First-principles data

Q: What does r²SCAN+U+rVV10 give for HgI6NpV (#149)?
A: The average Hg Bader charge is 0.01 e, the average Np Bader charge is 1.88 e, the average V Bader charge is 1.24 e and the average I Bader charge is -0.52 e.

Q: What does r²SCAN+U give for HMnO9Pb2V2 (#11)?
A: The C46 is 3.1 GPa.

Q: What does r2SCAN give for InNb2Rh2 (#127)?
A: The average interband contribution to Im(ε) in the 800–2500 nm range is 38.

Q: What does r²SCAN+U give for CoGa3Li3O8 (#166)?
A: The net spin moment is 0.00 μ_B/atom.

Q: What does r2SCAN give for AuBa3Rh (#11)?
A: The partial DOS of Ba 5d states at EF per eV and Ba atom is 0.46, the partial DOS of Rh 4d states at EF per eV and Rh atom is 0.13 and the partial DOS of Au 5d states at EF per eV and Au atom is 0.016.

Q: What does r2SCAN give for B2F8InK (#147)?
A: The cell volume per atom is 17.1 A^3/atom.

Task: estimate the r2SCAN result for B4La2Ni5 (#12).
Answer: ρλ along the worst axis 39.2 ×10⁻¹⁶ Ω m²

Task: estimate the r²SCAN+rVV10 result for C15H17AuBrN5 (#2).
Answer: cell volume per atom 10.6 A^3/atom

Q: What does r2SCAN give for OSc2Si2Sr2 (#139)?
A: The electron occupation of the 3d subshell per scandium atom is 1.7, the barycentre of the filled part of the Sc 3d band referenced to the Fermi energy is -2.95 eV, the electron occupation of the 3p subshell per silicon atom is 3.9, the barycentre of the filled part of the Si 3p band referenced to the Fermi energy is -1.79 eV, the electron occupation of the 2p subshell per oxygen atom is 5.0 and the barycentre of the filled part of the O 2p band referenced to the Fermi energy is -5.84 eV.

Task: estimate the r²SCAN+rVV10 result for BiBr6Fr2Rb (#14).
Answer: cell volume per atom 42.0 A^3/atom

Q: What does r2SCAN give for CrCoGe (Pnma)?
A: The modulus of the cobalt nuclear quadrupole coupling e²Qq/h is 19.6 MHz, the highest zero-field quadrupole resonance frequency of the Co nuclei is 4.18 MHz, the principal component of the electric field gradient at the germanium site is 5.49 ×10²¹ V/m², the quadrupole asymmetry parameter for germanium is 0.20, the modulus of the germanium nuclear quadrupole coupling e²Qq/h is 26.0 MHz and the highest zero-field quadrupole resonance frequency of the Ge nuclei is 4.32 MHz.

Q: What does r²SCAN+rVV10 shifted to the HSE06 gap give for CuGeInSe4 (#82)?
A: The refractive index extrapolated to infinite wavelength is 2.81, the high-frequency dielectric constant is 7.90, the refractive index at 589 nm is 3.28, the long-wavelength birefringence is 0.032, the optical birefringence at 589 nm is 0.127 and the direct-transition absorption onset at α = 1 × 10⁴ cm⁻¹ is 1.77 eV.

Q: What does GW (G0W0 from r²SCAN) give for LiO8Sb3 (#14)?
A: The computed lowest direct bandgap is 3.64 eV, the QP renormalization factor Z_VBM is 0.77, the QP renormalization factor Z_CBM is 0.82, the computed Eg^SOC is 3.65 eV and the computed smallest same-k valence-to-conduction gap with SOC is 3.65 eV.

Task: estimate the r2SCAN result for Na3O4RbSn (#88).
Answer: electron occupation of the 4p subshell per rubidium atom 6.0, mean energy of the filled rubidium 4p states measured from the valence band edge -9.40 eV, electron occupation of the 5s subshell per tin atom 0.9, mean energy of the filled tin 5s states measured from the valence band edge -7.26 eV, electron occupation of the 5p subshell per tin atom 1.0 and mean energy of the filled tin 5p states measured from the valence band edge -2.07 eV

Task: estimate the r2SCAN result for CrPd4PtP (P4/mmm).
Answer: fractional change in magnetic moment per fractional change in volume 0.43 and K 184 GPa

Task: estimate the r²SCAN+U shifted to the HSE06 gap result for Ca2FeAl2Si4BO16 (P-1).
Answer: computed energy difference ΔE (absorption onset minus band gap) 0.03 eV, direct-transition absorption onset at α = 10 × 10⁴ cm⁻¹ 5.75 eV, direct absorption coefficient at 589 nm 0.00 per μm and ideal PCE at 0.5 μm absorber thickness (direct transitions only) 4.3 %